DFT results

Calculations on the band of the wag of NH2 bonded to Si (mixed with the Si-N stretch of NH2 bonded to Hf and Si; one mode per cell) at the reacting site after the step N-H* + N-Hf(NH2)3* → (N)2Hf(NH2)2* + NH3 (earlier: HfCl4 binds at N-H and loses Cl as HCl, then NH3 replaces the grafted group's Cl with NH2, releasing HCl (three times)) on NH2/NH-terminated β-Si3N4(0001) (6.0 NH2 nm⁻², 6.0 NH nm⁻²) (lateral cell size 1.5 nm²) with DFT (PBEsol) (remark: such values missed their lab check in r2SCAN+rVV10; the product may have lower forms) yield a harmonic vibrational wavenumber ν̃ of 745 1/cm. With harmonic transition-state theory on rev-vdW-DF2, we obtain for the reaction Hf(HCl)Cp2NCl* → HfCp2NCl* + HCl* on Hf/N-terminated HfN(100) (remark: this method missed its lab check on barriers; a reactant or product has no intact minimum) a decadic logarithm of the forward rate coefficient in s⁻¹ at 200 °C of 12.4, a decadic logarithm of the forward rate coefficient in s⁻¹ at 300 °C of 12.4 and a decadic logarithm of the forward rate coefficient in s⁻¹ at 400 °C of 12.5.